| Crystal | Space group | System | Theory | Result |
|---|---|---|---|---|
| Be2Ge5N8 | C2/m | - | r2SCAN | calculated band gap 2.91 eV |
| orthorhombic NaAlSb4 | Pnma, No. 62 | temperature: 300 | Boltzmann equation in r2SCAN+rVV10 | mean lattice thermal conductivity at 300 K by the Boltzmann equation in r2SCAN 0.86 W/(m K); lattice thermal conductivity in its worst direction at 300 K by the Boltzmann equation in r2SCAN 0.47 W/(m K); ratio of the best direction's lattice thermal conductivity to the worst's at 300 K by the Boltzmann equation in r2SCAN 3.41; mean width of the phonons, as a share of their frequency, at 300 K by the Boltzmann equation in r2SCAN 3.70 %; share of the lattice thermal conductivity that is tunnelling between modes at 300 K by the Boltzmann equation in r2SCAN 13.07 % |
| hexagonal LiMg6B2 | P-6m2, No. 187 | pair: Li Mg | a learned potential, in random cells that it relaxed and DFT didn't | ordering energy by a learned potential, in cells that it relaxed and DFT didn't -5 meV per atom |
| orthorhombic SrIn2S4 (strontium indium sulfide) | Fddd, No. 70 | - | HSE06 | net magnetic moment 0.00 μB/atom |
| cubic Ni7O8 | Fm-3m, No. 225 | - | r2SCAN+U | density 6.27 g/cm³ |
| CrIr2O6 | P42/mnm | - | r2SCAN+U | shear modulus 112 GPa; Young's modulus 295 GPa |
| monoclinic Sr2BiSnO6 | P2_1/c, No. 14 | - | r2SCAN | net magnetic moment 0.00 μB/atom |
| monoclinic Sn(BF4)2 (stannous fluoroborate) | C2, No. 5 | - | HSE06+D3 | calculated least direct gap 6.79 eV; density 3.30 g/cm³; energy above competing phases 9 meV/atom |
| orthorhombic SrLaAuTe3 | Pnma, No. 62 | - | HSE06 | calculated least direct gap 1.44 eV |
| tetragonal Co4Ni4Pd | I4/mmm, No. 139 | - | r2SCAN | formation energy 0.02 eV/atom |
| triclinic Ag6Ge6Sb5AsSe18 | P1, No. 1 | (-332) surface | r2SCAN | surface energy 0.28 J/m2 |
| rhombohedral RbSc2NbO6 | R-3, No. 148 | - | PBE0 | calculated band gap 6.08 eV |